r2SCAN+rVV10 run on Cl6 In1 Na3 in #14 finished: D_calc = 2.83 g/cm3, energy relative to competing phases = -3 meV atom⁻¹, atomisation energy per atom = 3.27 eV atom⁻¹